DFT results

B11 TiAu (P4/nmm), Ag substituting for Au, 1 in 16 by r²SCAN+SOC → electronic DOS in a window of about ±0.4 eV centered on the Fermi energy 0.537 states/eV per atom
ScGaAlInN4 (Pm) by PET-OMat-S+D3(BJ) (machine-learned potential) → formation energy referenced to the Pm phases of ScGaAl2N4 and ScGaIn2N4 50.69 meV per atom
FrPbF3 (Pm-3m), In substituting for Pb, 1 in 7 by DFT-PBEsol → total spin moment ms of the cell 1 μ_B, largest local magnetic moment (spin contribution) 0.233 μ_B
ZrAgZnSn (Pmmm), point defect Cd_Sn, 1 in every 8 substituted by DFT (LDA) (remark: doubtful: it includes the strain energy of another functional's geometry) → energy of substitution 0.77 eV